At the DFT-PBEsol level, the titanium monosilicide(010) surface [Cmmm] (4.2 Å film) shows a calculated bandgap energy of 0.00 eV. Experiment gives bulk TiSi (Pnma) a band gap of 0 eV (metallic, no gap). At the HSE06@PBE level, a sheet of SnPtS2Se2 [P2/m] (1 layer) shows a calculated bandgap energy of 1.45 eV. According to DFT-PBE, the (11-20) surface of YAlO3 [R-3c] (10.6 Å film) has a calculated bandgap energy of 3.99 eV. According to HSE03, HfZrTi2O8 [C222] has a calculated bandgap energy of 3.55 eV. At the DFT-PBE level, the AuAg(101̄0) surface [R3̄m] (4.2 Å film) shows a calculated bandgap energy of 0.00 eV. At the DFT-HSE06 level, θ-alumina [C2/m] shows a calculated bandgap energy of 6.37 eV. As measured, it has a band gap of 7.4 eV (θ). According to PBE+D3(BJ), BAl₂P₂As [Imm2] has a calculated bandgap energy of 0.97 eV. At the DFT (LDA) level, Al₅AsP₂Sb₂ [P1] shows a calculated bandgap energy of 1.24 eV. According to DFT (LDA), Ga2Al2Sb3As [Cm] has a calculated bandgap energy of 0.18 eV. At the DFT-PBE level, a (0001) film of Pt2Rh (about 14 Å thick ({111} on the underlying cubic axes), with Ir for the outermost Pt) shows a calculated bandgap energy of 0.00 eV. According to RPBE, Ti₂Ni₂SiGe [Pmn2₁] has a calculated bandgap energy of 0.00 eV. At the DFT-PBEsol level, the NbW₂(100) surface [I4/mmm] (4.8 Å film) shows a calculated bandgap energy of 0.00 eV.